DFT results

| Crystal | Symmetry | Case | Method | Remark | Result |
|---|---|---|---|---|---|
| TiSi | Pnma | 0.2 at.% excess Si | RPBE + dilute-defect thermodynamics | the same calculation in r2SCAN missed its lab check on diffusion in compounds; a lower path may exist | Q_eff ∥ b (300 °C, Si antisite-vacancy pair, formation + migration) 2.51 eV |
| PdSi | Pnma, #62 | 0.2 at.% Pd-rich | r2SCAN + dilute-defect thermodynamics | this method missed its lab check on diffusion in compounds; a lower path may exist | Q_eff ∥ b (300 °C, Si antisite-vacancy pair, formation + migration) 5.77 eV; effective activation energy for divacancy-mediated diffusion along the b axis at 300 °C (formation + migration) 2.35 eV |
| ScSi | Cmcm, #63 | 0.2 at.% Sc-rich | RPBE + dilute-defect thermodynamics | the same calculation in r2SCAN missed its lab check on diffusion in compounds; a lower path may exist | effective activation energy for diffusion along c via the Si antisite-vacancy pair at 300 °C (formation + migration) 10.67 eV |
| HfSi | Pnma, #62 | 0.2 at.% Hf-rich | r2SCAN + dilute-defect thermodynamics | this method missed its lab check on diffusion in compounds; a lower path may exist | Q_eff ∥ b (300 °C, Si antisite-vacancy pair, formation + migration) 14.43 eV; effective Arrhenius activation energy at 300 °C for interstitial diffusion of Hf along [010], defect formation included 7.74 eV |
| RuSi | Pm-3m, #221 | 0.2 at.% Si-rich | r2SCAN + dilute-defect thermodynamics | this method missed its lab check on diffusion in compounds; may depend on the cell's size | Arrhenius activation energy of Si antisite-vacancy pair diffusion at 300 °C, including defect formation and migration 4.28 eV |